Simulation summary

Compound	System	Functional	Remark	Number of contacts from film N to electrode Nb, normalized by interface area [per nm²]	Closest N(film)···Nb(electrode) contact [Å]	Average N(film)–Nb(electrode) bond length [Å]	Number of contacts from film Ga to electrode Nb, normalized by interface area [per nm²]	Closest Ga(film)···Nb(electrode) contact [Å]	Average Ga(film)–Nb(electrode) bond length [Å]
short-circuited NbN(111)/GaN(0001)/NbN(111) capacitor with a wurtzite film and N-terminated electrodes	8 cation planes thick, rock-salt NbN strained to fit the film, abrupt single-domain model, at the interface that the polarization points away from	r²SCAN+rVV10	not checked against measurements	11.4	2.25	2.25	34.2	3.42	3.42